Calculations on Sc2Ga3Si2 (#12) with r2SCAN meta-GGA yield a second-order elastic constant C44 of 76.3 GPa, a second-order elastic constant C55 of 64.3 GPa, a second-order elastic constant C66 of 59.0 GPa, a second-order elastic constant C15 of 5.9 GPa, a second-order elastic constant C25 of 2.5 GPa and a second-order elastic constant C35 of 15.5 GPa.